[Co(NH2OH)3(H2O)3]²⁺ dissolved in water, octahedral, quartet, ligand bound by 1 O on N and 2 amine N, protonated at O on N ×2 and amine N; ligand, in any protonation state: hydroxylamine | ωB97M-V/SMD//B3LYP-D4 with no outer waters | Wiberg bond order from Co to the ligand's O on N: 0.23 | WBI(Co–N_amine): 0.20 | minimum Co–water Wiberg bond order: 0.13 | max. WBI(Co–OH2): 0.15